ωB97M-V//PBE0-D3(BJ) predicts that gaseous Ti(NMe2)2 has an open-shell broken-symmetry singlet energy relative to the triplet of 25.9 kJ/mol.
PBE0-D3(BJ) gives gaseous TaH3 (remark: spin-orbit coupling is treated only roughly) an open-shell broken-symmetry singlet energy relative to the triplet of 25.5 kJ/mol.
ωB97M(2)//PBE0-D3(BJ) gives gaseous Fe(PF3)4 an open-shell broken-symmetry singlet energy relative to the triplet of 18.9 kJ/mol.
ωB97M(2)//PBE0-D3(BJ) predicts that gaseous [VF4]2 (remark: a ground state's spin is unsure) has an open-shell broken-symmetry singlet energy relative to the triplet of 0.1 kJ/mol.
r²SCAN-D4//PBE0-D3(BJ) predicts that gaseous NiCl2(thf) (thf: tetrahydrofuran) has an open-shell broken-symmetry singlet energy relative to the triplet of 57.7 kJ/mol.
ωB97M-V//PBE0-D3(BJ) gives gaseous [V(OEt)4]2 (remark: a ground state's spin is unsure) an open-shell broken-symmetry singlet energy relative to the triplet of 0.3 kJ/mol.
ωB97M(2)//PBE0-D3(BJ) predicts that gaseous Fe(CO)3 has an open-shell broken-symmetry singlet energy relative to the triplet of 28.7 kJ/mol.
r²SCAN-D4//PBE0-D3(BJ) gives gaseous [MoI5]2 (remark: a ground state's spin is unsure) an open-shell broken-symmetry singlet energy relative to the triplet of -0.7 kJ/mol.